First-principles data

compound; symmetry; theory; formation energy [eV per atom]
Ag8Hf3O32P8Sn; No. 2; r2SCANh; -2.2
titanium triselenide; No. 11; r2SCAN+D4; -1.0
neodymium cobalt antimonide Nd2CoSb4; No. 115; r2SCAN+rVV10; -0.8
EuZn5; P6/mmm; r2SCAN+rVV10; -0.3
lutetium nickel manganese oxide Lu2NiMnO6; No. 14; r2SCAN+U+rVV10; -2.9
Ca2Rh2As; Fdd2; r2SCAN+rVV10; -0.8
manganese niobium sulfide MnNb3S6; No. 182; r2SCAN; -1.3
CGe2Mo2Th; No. 127; r2SCAN+rVV10; -0.5
bismuth iridium oxide Bi4Ir6O19; No. 197; r2SCAN; -1.0
intermetallic NdMg5Ni; No. 63; r2SCAN; -0.1
intermetallic Y2PtZn16; No. 160; r2SCAN+rVV10; -0.3
L12 Co3Ta; -; OFR2; -0.2
HfZr; P-6m2; r2SCAN+rVV10; 0.0
intermetallic CsAg2In; No. 59; r2SCAN; -0.1
gallium molybdenum telluride GaMo3Te3; No. 176; r2SCAN+rVV10; -0.2
calcium hafnium nitride CaHf4N6; No. 12; r2SCAN; -1.8